Calculated properties

G0W0@ωB97X-D3(BJ)//ωB97X-D3(BJ) gives gaseous SiFBr2I (name: dibromofluoroiodosilane) (remark: not checked against measurements) an ionization energy of occupied level 10, counted from the highest, degenerate levels grouped of 22.0 eV, an ionization energy of occupied level 11, counted from the highest, degenerate levels grouped of 24.7 eV, an ionization energy of occupied level 12, counted from the highest, degenerate levels grouped of 25.4 eV and an ionization energy of occupied level 13, counted from the highest, degenerate levels grouped of 37.9 eV.